Calculations on rhombohedral IrCo₃La₂ in R-3m with rMS-RPBEl (remark: doubtful: it includes the strain energy of another functional's geometry) yield a formation enthalpy of -0.16 eV per atom.
Calculations on a neutral La vacancy in La3RhAg2In3 in P31m (27-atom cell) with HSE03 yield a density of electronic states g(E) within roughly 0.4 eV on either side of the Fermi level of 0.731 states/eV per atom.
With r2SCAN meta-GGA, we obtain for a neutral Hf vacancy in hexagonal InIrHf in P-62m (27 atoms per supercell) a density of electronic states g(E) within roughly 0.4 eV on either side of the Fermi level of 0.522 states/eV per atom.
With BEEF-vdW, we obtain for a Sc substitutional on Ti (14-fold site) in tetragonal Ni₃Ti₅ in P4/mmm (site fraction 1/20) (remark: doubtful: it includes the strain energy of another functional's geometry) an energy of substitution of 0.26 eV.
In the lab, Ta (Im-3m) shows a mean surface energy of 2.5 J/m² (at the melting point). With HSEsol, we obtain for the (001) face of bcc tantalum (4.9 Å thick film) (remark: doubtful: it includes the strain energy of another functional's geometry) a surface energy of 2.80 J m⁻².
With r2SCAN meta-GGA, we obtain for the (100) face of tetragonal NiIrBaAs₂ in I-4m2 (4.0 Å thick film) a theoretical bandgap of 0.00 eV.
With r2SCAN meta-GGA, we obtain for orthorhombic In₃RhMg₂ in Pmma an a-axis lattice constant of 9.077 Å, a b-axis length of 3.657 Å and a cell parameter along the c axis of 7.508 Å.
Calculations on the (100) face of tetragonal AgSrTeF in P4/nmm (6.4 Å thick film) with r2SCAN meta-GGA yield a VBM depth below vacuum of 3.29 eV.
Calculations on tetragonal ZnLiKTe₂ in I-4m2 with vdW-DF3-opt2 (remark: doubtful) yield a hole conductivity effective mass (directional harmonic mean) of 0.673 m₀.
Calculations on the (100) face of orthorhombic barium zincate (BaZnO₂) in Pnma (6.0 Å thick film) with r²SCAN+SOC yield a VBM depth below vacuum of 3.35 eV.
Calculations on the (100) surface of InSeO3F in P-1 (8.2 Å film) with SevenNet-0 (machine-learned potential) yield a surface energy of 0.29 J m⁻².
With DFT-LDA, we obtain for tetragonal AlCu₃Co in I4mm a magnetic moment of 0.29 μB per atom.